DFT results

Crystal & Space group & System & Theory & Elastic strain energy [meV per atom] & σ$_{uniaxial}$ (tensile > 0) [GPa] \\
\hline
PdSe$_{2}$ & Pbca, orthorhombic & +2% uniaxial deformation along [100], cell otherwise fixed & PBEsol & 2.599 & 2.145 \\
K$_{3}$TaSeTe$_{3}$ & R3m, rhombohedral & +2.4% uniaxial deformation along [1$\bar{1}$00], cell otherwise fixed & MACE-MPA-0 (machine-learned potential) & 1.460 & 0.476 \\